Computed values

YAuO₃ (yttrium gold oxide) (space group Pbcm, orthorhombic), (100) face | r²SCAN | ionization energy 5.53 eV
NaScGe2O6 (space group C2/c), (110) surface | r²SCAN | ionization energy 7.42 eV
DyTiSbO₆ (210) surface (space group Pna2₁, orthorhombic) | r²SCAN (remark: 4f levels left out) | ionization energy 6.00 eV
PbGa2Te2Se2 (space group Cccm), (011) surface | r²SCAN+rVV10 | ionization energy 6.02 eV
dysprosium oxyfluoride (0001) surface (space group R3̄m, rhombohedral) | r²SCAN (remark: 4f levels left out) | ionization energy 6.72 eV
zincblende gallium nitride (110) surface | r²SCAN | ionization energy 5.92 eV; vs measured: GaN (P63mc): ionisation energy 7.5 eV (p-type; sum of electron affinity and band gap)
BaMgF4 (space group Cmc21), (010) surface | r²SCAN | ionization energy 8.52 eV
TbSbO4 (space group P-1), (001) surface | r²SCAN (remark: 4f levels left out) | ionization energy 5.75 eV
TlTiSbO₆ (0001) surface (space group P312, trigonal) | r²SCAN | ionization energy 7.55 eV
chalcopyrite BeSiP₂ (110) surface | r²SCAN | ionization energy 5.84 eV
ZnBe₃Se₄ (zinc beryllium selenide) (space group R3m, rhombohedral), (112̄0) face | r²SCAN | ionization energy 6.05 eV
cesium auride oxide (101̄0) surface (space group P6₃/mmc, hexagonal) | r²SCAN | ionization energy 2.98 eV